DFT results

MoRh2Zn in I4/mmm; r²SCAN; mass per unit volume 10.88 g/cc; average distance from each atom to its closest neighbor 2.680 angstrom; a 3.908 angstrom; lattice constant c 7.335 angstrom; average nearest-neighbor distance at the 12-coordinate Mo site 2.708 angstrom
TiRhCo2 in I4/mmm, 4.5 GPa; MACE-MPA-0 (machine-learned potential) (remark: without LO-TO splitting); ω_max(Γ) 224 cm^-1
Ba2Fe2OSe2F2 in I4/mmm; PBEsol+DMFT; largest persistent d-electron local moment in the paramagnet 3.820 Bohr magnetons; maximum instantaneous local moment of a d shell 3.845 Bohr magnetons
Ti2Ag in I4/mmm, uniaxially strained by -2% along [100]; HSE; lowest zone-center optical phonon frequency (negative if imaginary) 125.9 cm^-1
Fr2AgBiBr6 in Fm-3m; GGA-PBEsol; K_0 27 GPa
CsRbPdCl4 in Pmmm; GGA-PBEsol; lowest zone-center optical phonon frequency (negative if imaginary) 55.59 cm^-1; mean high-frequency relative permittivity 2.724; zero-frequency electronic refractive index (directional average) 1.651
WNi4 in I4/mmm; PBEsol+SOC; calculated VBM–CBM gap 0.0 eV
ordered Mg0.2Cd0.2Zn0.6Se in R3m; PET-MAD-S 1.6 (machine-learned potential); lowest zone-center optical phonon frequency (negative if imaginary) 28.38 cm^-1